1. gas-phase dissociative ionization e⁻ + SiH2(iBu) → SiH(iBu) + H⁺ + 2 e⁻: PBE0-D3(BJ)//ωB97X-D3(BJ) (remark: not checked against measurements) thermochemical threshold E$_{th}$(0 K) 16.58 eV
2. the gas-phase dissociative electron attachment e⁻ + Sn(nBu)Cl3 → SnCl3 + nBu⁻: PBE0-D3(BJ)//ωB97X-D3(BJ) (remark: not checked against measurements) thermochemical threshold E$_{th}$(0 K) 2.90 eV
3. the gas-phase dissociative ionization e⁻ + SiHBr3 → SiHBr2⁺ + Br + 2 e⁻: r²SCAN-D4//ωB97X-D3(BJ) (remark: not checked against measurements) thermochemical threshold E$_{th}$(0 K) 11.54 eV
4. the gas-phase dissociative ionization e⁻ + MgEt2 → MgEt⁺ + C2H5 + 2 e⁻: r²SCAN-D4//ωB97X-D3(BJ) (remark: not checked against measurements) thermochemical threshold E$_{th}$(0 K) 8.56 eV
5. gas-phase dissociative ionization e⁻ + Re(O)Me → ReMe⁺ + O + 2 e⁻: ωB97M-V//ωB97X-D3(BJ) (remark: not checked against measurements; includes a large, rough spin-orbit shift) thermochemical threshold E$_{th}$(0 K) 13.61 eV
6. gas-phase dissociative electron attachment e⁻ + RhCp(C2H4)2 → Rh(C2H4)2⁻ + Cp: PBE0-D3(BJ)//ωB97X-D3(BJ) (remark: not checked against measurements) thermochemical threshold E$_{th}$(0 K) 2.36 eV
7. gas-phase dissociative electron attachment e⁻ + GaMeI → GaMe + I⁻: r²SCAN-D4//ωB97X-D3(BJ) (remark: not checked against measurements) thermochemical threshold E$_{th}$(0 K) -1.03 eV
8. gas-phase EI fragmentation of CF$_{3}$SO$_{3}$H giving [CF$_{3}$SO$_{2}$]⁺ (a loose complex of fragments) + OH + 2e⁻, parent molecule: trifluoromethanesulfonic acid: PBE0-D3(BJ)//ωB97X-D3(BJ) (remark: not checked against measurements) thermochemical threshold E$_{th}$(0 K) 13.22 eV
9. gas-phase dissociative ionization e⁻ + MoCl(NCMe)2 → Mo(NCMe)2⁺ + Cl + 2 e⁻, NCMe: acetonitrile: PBE0-D3(BJ)//ωB97X-D3(BJ) (remark: not checked against measurements) thermochemical threshold E$_{th}$(0 K) 8.31 eV
10. the gas-phase ion-pair formation e⁻ + SiMe2(NEtMe) → SiMe2⁻ + NEtMe⁺ (rearranged) + e⁻: ωB97M-V//ωB97X-D3(BJ) (remark: not checked against measurements) thermochemical threshold E$_{th}$(0 K) 7.61 eV
11. gas-phase negative ion formation via e⁻ + SnOI → SnO⁻ + I: r²SCAN-D4//ωB97X-D3(BJ) (remark: not checked against measurements) thermochemical threshold E$_{th}$(0 K) 0.21 eV
12. the gas-phase dissociative ionization e⁻ + GaMeBr2 → GaMeBr⁺ + Br + 2 e⁻: CCSD(T)//ωB97X-D3(BJ) (remark: not checked against measurements) thermochemical threshold E$_{th}$(0 K) 10.67 eV
13. dissociative electron ionisation of isolated GaCl(OH)$_{2}$ (products: GaCl(OH), OH⁺, 2 e⁻): ωB97M-V//ωB97X-D3(BJ) (remark: not checked against measurements) thermochemical threshold E$_{th}$(0 K) 17.22 eV
14. dissociative ionization of gaseous TeCl$_{3}$ into TeCl$_{2}$ + Cl⁺ + 2 e⁻ by electron impact: r²SCAN-D4//ωB97X-D3(BJ) (remark: not checked against measurements) thermochemical threshold E$_{th}$(0 K) 14.95 eV
15. gas-phase dissociative ionization e⁻ + TiCl3(OMe) → TiCl2(OMe) + Cl⁺ + 2 e⁻: B2GP-PLYP-D3(BJ)//ωB97X-D3(BJ) (remark: not checked against measurements) thermochemical threshold E$_{th}$(0 K) 17.02 eV
16. gas-phase dissociative electron attachment e⁻ + Zr(NH2)3(NMe2) → Zr(NH2)3⁻ + NMe2: ωB97M-V//ωB97X-D3(BJ) (remark: not checked against measurements) thermochemical threshold E$_{th}$(0 K) 3.64 eV
17. reaction AlCl₂(PH₃)(g) + e⁻ → AlCl₂⁻(g) + PH₃⁺(g) + e⁻: r²SCAN-D4//ωB97X-D3(BJ) (remark: not checked against measurements) thermochemical threshold E$_{th}$(0 K) 8.18 eV
18. the gas-phase dissociative electron attachment e⁻ + MgHEt → MgH⁻ + C2H5: PBE0-D3(BJ)//ωB97X-D3(BJ) (remark: not checked against measurements) thermochemical threshold E$_{th}$(0 K) 1.44 eV
19. the gas-phase dissociative electron attachment e⁻ + WMe4 → WMe3⁻ + CH3: ωB97M-V//ωB97X-D3(BJ) (remark: not checked against measurements; spin-contaminated) thermochemical threshold E$_{th}$(0 K) 2.76 eV
20. reaction SiH$_{2}$F$_{2}$(g) + e⁻ → SiHF$_{2}$(g) + H⁻(g): ωB97M-V//ωB97X-D3(BJ) (remark: not checked against measurements) thermochemical threshold E$_{th}$(0 K) 3.33 eV
21. gas-phase ion-pair process e⁻ + MoO(OH)$_{2}$ → MoO(OH)⁺ + OH⁻ + e⁻: r²SCAN-D4//ωB97X-D3(BJ) (remark: not checked against measurements; a ground state's spin is unsure) thermochemical threshold E$_{th}$(0 K) 10.80 eV
22. gas-phase dissociative ionization e⁻ + NHEt → C2H5⁺ + NH + 2 e⁻, parent molecule: ethylaminyl radical: B2GP-PLYP-D3(BJ)//ωB97X-D3(BJ) (remark: not checked against measurements) thermochemical threshold E$_{th}$(0 K) 11.34 eV
23. gas-phase dissociative electron attachment e⁻ + GeMe3(OSiH3) → GeMe2(OSiH3) + CH3⁻: r²SCAN-D4//ωB97X-D3(BJ) (remark: not checked against measurements) thermochemical threshold E$_{th}$(0 K) 3.29 eV
24. the gas-phase dissociative ionization e⁻ + CH3CF2 → CF2⁺ + CH3 + 2 e⁻, parent molecule: 1,1-difluoroethyl radical: PBE0-D3(BJ)//ωB97X-D3(BJ) (remark: not checked against measurements) thermochemical threshold E$_{th}$(0 K) 13.93 eV
25. gas-phase dissociative electron attachment e⁻ + SMe → CH3⁻ + S, parent molecule: methanethiyl radical: CCSD(T)//ωB97X-D3(BJ) (remark: not checked against measurements) thermochemical threshold E$_{th}$(0 K) 2.97 eV
26. reaction Fe(CO)(g) + e⁻ → Fe(g) + CO⁺(g) + 2e⁻: B2GP-PLYP-D3(BJ)//ωB97X-D3(BJ) (remark: not checked against measurements; a ground state's spin is unsure; the neutral has a lower form) thermochemical threshold E$_{th}$(0 K) 14.34 eV
27. gas-phase ion-pair process e⁻ + GaCl$_{2}$(NH$_{2}$) → GaCl$_{2}$⁺ + NH$_{2}$⁻ + e⁻: B2GP-PLYP-D3(BJ)//ωB97X-D3(BJ) (remark: not checked against measurements) thermochemical threshold E$_{th}$(0 K) 11.15 eV
28. Mo(CO)₃⁺ + Cl + 2e⁻ channel in electron ionization of gaseous MoCl(CO)₃: CCSD(T)//ωB97X-D3(BJ) (remark: not checked against measurements) thermochemical threshold E$_{th}$(0 K) 11.67 eV
29. gas-phase negative ion formation via e⁻ + NiCl(OH) → Ni(OH)⁻ + Cl: CCSD(T)//ωB97X-D3(BJ) (remark: not checked against measurements; a ground state's spin is unsure) thermochemical threshold E$_{th}$(0 K) 3.20 eV
30. the gas-phase dissociative ionization e⁻ + AlCl2(NHMe) → AlCl2⁺ + NHMe + 2 e⁻: PBE0-D3(BJ)//ωB97X-D3(BJ) (remark: not checked against measurements) thermochemical threshold E$_{th}$(0 K) 11.98 eV
31. gas-phase dissociative ionization e⁻ + CuCp(CNMe) → Cu(CNMe)⁺ + Cp + 2 e⁻, CNMe: methyl isocyanide: r²SCAN-D4//ωB97X-D3(BJ) (remark: not checked against measurements) thermochemical threshold E$_{th}$(0 K) 9.61 eV
32. reaction MoBr₂(CO)₄(g) + e⁻ → MoBr(CO)₄⁺(g) + Br⁻(g) + e⁻: ωB97M-V//ωB97X-D3(BJ) (remark: not checked against measurements; a ground state's spin is unsure) thermochemical threshold E$_{th}$(0 K) 7.33 eV